With r²SCAN, we obtain for the (001) surface of MnNiGe (space group Pnma) (7.0 Å film) a net spin moment of 1.28 μ_B/atom. With r²SCAN, we obtain for the (11-20) surface of Co3CuAl2 (space group P3m1) (7.8 Å film) a net spin moment of 0.83 μ_B/atom. With MS1, we obtain for a (001)-oriented film of Cr$_{2}$W (about 13 Å thick) (remark: doubtful) a net spin moment of 0.48 μ_B/atom. With HSE, we obtain for the (11$\bar{2}$0) surface of rhombohedral ReZnF$_{6}$ (space group R$\bar{3}$) (7.8 Å film) a net spin moment of 0.38 μ_B/atom.